First-principles data

We ran a mean-field microkinetic model on RPBE//rev-vdW-DF2 (worse than guessing on published processes) on Mo growth on Mo(110) by thermal ALD with (EtCp)2MoH2 as the precursor followed by (CH3)3CNH2 as the co-reactant (doses: 10 Pa for 2 s then 100 Pa for 10 s, with 5 s purges) (remark: this model missed its lab check; the precursor already loosens a ligand as it lands; the model has no sink for the precursor's carbon, so any that stays limits growth; no growth of Mo, with solid Mo2C favoured; that may be false, as this functional puts deposition too far uphill) and found that its net Mo growth per cycle at 100 °C is 0.00 atoms/nm².